Ag2InN2I in I-4m2, #119; vdW-DF-C09; volume per atom 18 Å^3/atom